PBEsol run on Cl in place of Co at the CoAl(110) / 3C-SiC(111) (Si-terminated) coincidence interface, one solute atom per 0.90 nm², matched at 8:11 surface cells, rotated by 12.4°, SiC strained by 3.1% and -3.3% (remark: the same calculation in r2SCAN missed its lab check; an idealized interface, with no sites tried inside the SiC; the host has moments that may be an artifact; the interface was relaxed in a higher electronic state; includes a transfer of charge that parted faces wouldn't have) finished: Rice-Wang change in work of separation per solute atom, solute on the SiC fracture surface (negative if embrittling) = -3.56 eV